r²SCAN run on rhombohedral LuRbSe2 in R-3m, (10-14) facet finished: ionization energy = 4.67 eV
r²SCAN run on tetragonal SnZnTl2Te4 in I-42m, (110) facet finished: ionization energy = 4.64 eV
r²SCAN+rVV10 run on orthorhombic CdSiN2 in Pna21, (100) facet finished: ionization energy = 5.26 eV
r²SCAN run on Mg2GeSiN4 in Pmn21, (010) surface finished: ionization energy = 4.53 eV
r²SCAN run on Cs2HfO3 in Cmcm, (110) surface finished: ionization energy = 3.23 eV
r²SCAN+rVV10 run on Li2SnN2 in P-3m1, (0001) surface finished: ionization energy = 2.95 eV
r²SCAN+rVV10 run on chalcopyrite ZnSiAs2 in I-42d, (110) facet finished: ionization energy = 5.38 eV
r²SCAN run on tetragonal CdMgO2 in I-42d, (110) facet finished: ionization energy = 5.72 eV
r²SCAN run on hexagonal K3Ta3O12B2 in P-62m, (0001) facet finished: ionization energy = 5.55 eV
r²SCAN+rVV10 run on monoclinic Hg3Tl2Te4 in C2/c, (001) facet finished: ionization energy = 4.89 eV
r²SCAN+rVV10 run on cubic RhAsTe in P213, (100) facet finished: ionization energy = 4.97 eV
r²SCAN run on monoclinic HgCs2IBr3 in P21/m, (10-1) facet finished: ionization energy = 5.91 eV